DFT results

compound & symmetry & case & method & remark & result \\
\hline
orthorhombic Y2TeO6 & P2_12_12_1 & holes & r2SCAN + spin-orbit coupling & The holes are so heavy that they may hop rather than move in bands, which the calculation assumes & max. power factor/τ (T = 300 K) 5.5 ×10¹⁰ W/(m K² s); max. power factor/τ (T = 600 K) 5.2 ×10¹⁰ W/(m K² s); max. power factor/τ (T = 900 K) 4.7 ×10¹⁰ W/(m K² s) \\
tetragonal CaCu4P2 & P4_2/mnm & - & r2SCAN meta-GGA & - & root mean square atomic displacement (Ca, ∥ c, 298 K) 0.078 angstrom; r.m.s. amplitude of thermal vibration of Ca transverse to the c-axis at T = 298 K 0.077 angstrom; root mean square atomic displacement (Cu, ∥ c, 298 K) 0.092 angstrom; r.m.s. amplitude of thermal vibration of Cu transverse to the c-axis at T = 298 K 0.091 angstrom; root mean square atomic displacement (P, ∥ c, 298 K) 0.070 angstrom; r.m.s. amplitude of thermal vibration of P transverse to the c-axis at T = 298 K 0.078 angstrom \\